Simulation summary

[PBEsol] W4Nb5 (P-3m1): mean density of states in a window of roughly ±0.2 eV centred on EF = 0.684 states/eV per atom, G_VRH = 75.47 GPa, E_Hill = 204.9 GPa, C11 = 328.5 GPa, C12 = 194.1 GPa, C13 = 189.7 GPa
[LDA] CSe2 (P42/mnm), started as P41212: mean atomic volume = 26 Å³ per atom
[rev-vdW-DF2] BiSe₂ (C2/m): mean atomic volume = 28 Å³ per atom
[mBEEF] HfVO4 (P-421m): formation energy = -3.2 eV per atom
[HSE12] Cr2OTeBr2 (Pmmn), at 1 GPa: largest local magnetic moment (spin contribution) = 3.315 Bohr magnetons
[mTASK] h-BN-type ZnO (P6₃/mmc): theoretical Eg = 2.4 eV [measured: ZnO (phase not stated): band gap 3.37 eV (intrinsic ZnO)]
[r²SCAN] Ba₄Zr₃TiO₁₂ (P4/mmm), P = 2 GPa (remark: doubtful): orientationally averaged effective hole mass (harmonic average) = 1.463 m_e
[PET-OMat-S (machine-learned potential)] Fe₄CoIn₂ (R-3m), +1.5% uniaxial deformation along [0001], cell otherwise fixed: E(ε) − E(0) = 1.992 meV/atom, uniaxial stress σ (positive in tension) = 2.943 GPa
[HISS] MgIn₂SnN₄ (Pmm2): theoretical Eg = 1.5 eV
[r²SCAN] Tl₂PdF₃Br (Amm2): theoretical smallest direct gap = 1.445 eV
[SCAN] MgAuBi (P6₃/mmc): mean density of states in a window of roughly ±0.2 eV centred on EF = 0.420 states/eV per atom
[AM05] Na2H2Te (C2/c): softest optical mode frequency at q = 0 (negative if unstable) = 51.08 cm^-1